Calculated properties

We ran r2SCAN on ordered Sr$_{0.5}$Ca$_{0.5}$MoO$_{4}$ (I$\bar{4}$) (superlattice period 1 + 1) (remark: doubtful) and found that its reciprocal of the direction-averaged inverse hole effective mass is 2.340 mₑ.
When CuLiSiS$_{3}$ (P1) (superlattice period 1 + 1) is calculated with PBEsol (remark: doubtful), the reciprocal of the direction-averaged inverse hole effective mass is 0.692 mₑ.
We ran r2SCAN on calcium scandium copper selenide (CaScCuSe$_{3}$) (P2$_{1}$/m) and found that its reciprocal of the direction-averaged inverse hole effective mass is 0.701 mₑ.
When ZnSiSbAs (I2$_{1}$2$_{1}$2$_{1}$) (superlattice period 1 + 1) is calculated with r2SCAN, the reciprocal of the direction-averaged inverse hole effective mass is 0.160 mₑ.
We ran HSE06 on ordered Sn$_{0.5}$Ge$_{0.5}$S$_{2}$ (I$\bar{4}$) (superlattice period 1 + 1) and found that its reciprocal of the direction-averaged inverse hole effective mass is 0.700 mₑ.
We ran LAK on scandium gallium niobium oxide (ScGaNb$_{2}$O$_{8}$) (P$\bar{1}$) (superlattice period 2 + 2) (remark: doubtful) and found that its reciprocal of the direction-averaged inverse hole effective mass is 3.076 mₑ.
When ordered Cs$_{0.5}$Rb$_{0.5}$Mg$_{0.5}$Cd$_{0.5}$Sb (Pm) (superlattice period 2 + 2) is calculated with r2SCAN, the reciprocal of the direction-averaged inverse hole effective mass is 0.442 mₑ, the G$_{H}$ is 11.28 GPa, the Young's modulus (Voigt–Reuss–Hill average) is 28.40 GPa, the ν$_{VRH}$ is 0.259, the longitudinal sound speed in the polycrystalline material is 2.737 km/s and the v$_{t}$ (polycrystal) is 1.561 km/s.
When ordered Rb$_{0.5}$K$_{0.5}$BaP (P$\bar{4}$m2) (superlattice period 1 + 1) is calculated with HSE06, the reciprocal of the direction-averaged inverse hole effective mass is 1.193 mₑ.
When wolframite-type MoMgO$_{4}$ is calculated with SCAN+rVV10 (remark: doubtful), the reciprocal of the direction-averaged inverse hole effective mass is 2.932 mₑ.
We ran r2SCAN on ordered Rb$_{0.5}$K$_{0.5}$CuC$_{2}$ (Pmmm) (superlattice period 2 + 2) and found that its reciprocal of the direction-averaged inverse hole effective mass is 1.280 mₑ and its median optical excitation energy is 4.413 eV.
When Cd$_{5}$ZnSe$_{2}$Te$_{4}$ (P3m1) is calculated with r2SCAN, the reciprocal of the direction-averaged inverse hole effective mass is 0.275 mₑ.
When Na$_{2}$GeO$_{3}$ (Cmc2$_{1}$) is calculated with SOGGA, the reciprocal of the direction-averaged inverse hole effective mass is 3.294 mₑ.